Computed values

- monoclinic Rb2Ti4O9 (C2/m): r2SCAN+U density 4.00 g/cm³, energy above competing phases -7 meV/atom
- tetragonal ScZr9Al2 (P4/mmm): DFT (r2SCAN) density 5.83 g/cm³, energy above competing phases 39 meV/atom, cohesive energy 5.37 eV/atom, states at Fermi level 1.04 per eV per atom
- Fe2Ti2O7 (C2/m): r2SCAN+U density 3.92 g/cm³, energy above competing phases 91 meV/atom
- hexagonal Gd6NiTe2 (P-62m): DFT (r2SCAN) density 8.44 g/cm³, energy above competing phases -2 meV/atom, cohesive energy 4.50 eV/atom, states at Fermi level 0.67 per eV per atom